Computed values

Si(100)-2×1 fully covered by Cl-Si-Si-Cl dimers, one impact of a neutral 35 eV Ar atom, incident along the normal, aimed at a point 0.1 Å from the highest atom, which is Cl, on a line that passes 0.10 Å from Cl 1.9 Å above the top and 0.67 Å from Si at the top, slab at 0 K, depths below the host's highest atom, negative above it by r²SCAN molecular dynamics (remark: one trajectory, not a mean) => net potential-energy increase ΔE$_p$ after 66 fs 14.79 eV, net potential-energy increase ΔE$_p$ after 105.4 fs 24.29 eV, net potential-energy increase ΔE$_p$ after 147.4 fs 26.78 eV, net potential-energy increase ΔE$_p$ after 189.4 fs 22.21 eV, net potential-energy increase ΔE$_p$ after 228.4 fs 21.04 eV, net potential-energy increase ΔE$_p$ after 270.4 fs 21.92 eV